{"formula": "Au4 Cu1 Ti1", "sg": "Pmmm", "xc": "r2SCAN meta-GGA", "DOS at EF with SOC [per eV per atom]": 0.52}
{"formula": "I6 Pb1 Th1", "sg": "P-31c", "xc": "r2SCAN+rVV10", "E_hull [meV/atom]": 49, "E_coh [eV/atom]": 3.38, "density [g/cm^3]": 5.62, "formation energy E_f calculated with spin–orbit coupling (SOC) [eV/atom]": -1.070}
{"formula": "O6 Pu1 Rb1 Se1", "sg": "P1", "xc": "r2SCAN+U", "per-atom electron population of the occupied Se(4p) states": 2.1, "barycentre of the filled part of the Se 4p band referenced to the valence band edge Ev [eV]": -4.63, "per-atom electron population of the occupied O(2p) states": 4.5, "barycentre of the filled part of the O 2p band referenced to the valence band edge Ev [eV]": -2.38}
{"formula": "Ba2 Mn1 Te6 U1", "sg": "I4/m", "xc": "r2SCAN+rVV10", "local magnetic moment on Mn [Bohr magnetons]": 4.00, "local magnetic moment on U [Bohr magnetons]": 1.83}